DFT results

* Zr2BiKO6 [Amm2, orthorhombic]: DFT (PBE) (remark: doubtful: it includes the strain energy of another functional's geometry) ΔE_f -2.58 eV per atom
* GaIn3TeSe3 [Pm, monoclinic]: PBE+D3(BJ) ΔE_f -0.42 eV per atom